formula, system, functional, result
gaseous In(EtCp)Me⁻, "singlet, rearranged, anion of: (ethylcyclopentadienyl)(methyl)indium", ωB97X-D3(BJ), vibrational zero-point energy 4.677 eV
gaseous Rh(SiH3)(CO)4⁺, "doublet, cation of: tetracarbonyl(silyl)rhodium", ωB97X-D3(BJ), vibrational zero-point energy 1.575 eV
gaseous TeCl(OEt), name: chloro(ethoxo)tellurium, ωB97X-D3(BJ), vibrational zero-point energy 1.954 eV
gaseous MnCl⁻, "sextet, anion of: manganese monochloride", ωB97X-D3(BJ), vibrational zero-point energy 0.014 eV; ω_harm 223 cm⁻¹
gaseous V(NMe2), name: (dimethylamido)vanadium, ωB97X-D3(BJ), vibrational zero-point energy 2.214 eV
gaseous SnBr2I, name: dibromoiodotin, ωB97X-D3(BJ), vibrational zero-point energy 0.059 eV
gaseous SiH3SiH, name: silylsilylene, ωB97X-D3(BJ), vibrational zero-point energy 0.842 eV; harmonic frequency of the softest vibrational mode 101 cm⁻¹; maximum harmonic vibrational wavenumber 2235 cm⁻¹
gaseous IrHCl2⁻, "doublet, anion of: dichlorohydridoiridium", ωB97X-D3(BJ), vibrational zero-point energy 0.237 eV